Calculated properties

HSE03 run on In₂YAlN₄ (P3m1, #156), neutral In vacancy (site 2 of 2), +1.5% biaxial epitaxial strain on (0001) (ordered-phase indexing), 32-atom simulation cell finished: computed occupied-unoccupied gap = 0.775 eV, total spin magnetic moment of the cell = 3 μB, maximum spin magnetic moment on a single atom = 0.554 μB